Computed values

| Formula | Space group | Case | Theory | Remark | Result |
|---|---|---|---|---|---|
| (10-10) trigonal LiAuSn2 surface | P-3m1 | t_film = 11.3 Å | PET-OMat-S (machine-learned potential) | - | surface energy 0.51 J/m2 |
| tetragonal Li2ZnOSe | P4/mmm | neutral missing O atom (v_O), 40-atom cell, chemical potentials of the pure elements | PBE | - | defect formation energy 3.94 eV |
| monoclinic ordered Ge0.2Si0.8 | C2/m | neutral missing Si atom (v_Si) (site 2 of 4), 30-atom supercell, Si-rich conditions | PBE | - | defect formation energy 3.15 eV |
| (100) orthorhombic ordered Hf0.5Zr0.5O2 surface | Pmmn | t_film = 7.2 Å | PBEsol | doubtful: it includes the strain energy of another functional's geometry | surface energy 1.24 J/m2 |